Computed values

formula & symmetry & case & theory & remark & result \\
\hline
ordered Cd$_{0.5}$Mg$_{0.125}$Zn$_{0.375}$Te & I-4m2, no. 119 & - & DFT (PBEsol) & - & hole eff. mass (directional harmonic avg.) 0.181 m_0; mixing enthalpy with respect to P-4m2 CdZnTe$_2$ and P-4m2 CdMgTe$_2$ 4.018 meV per atom \\
ordered As$_2$S$_2$Te$_{0.5}$Se$_{0.5}$ & Imm2, no. 44 & - & r2SCAN+D3(BJ) & doubtful & hole eff. mass (directional harmonic avg.) 2.377 m_0 \\
MgSnGeSiN4 & P1 & - & DFT (PBE) & doubtful & hole eff. mass (directional harmonic avg.) 3.457 m_0 \\
Bi$_2$Te$_2$S & R3m, no. 160 & 2D sheet, 2 layers & DFT (PBEsol) & - & hole eff. mass (directional harmonic avg.) 0.436 m_0 \\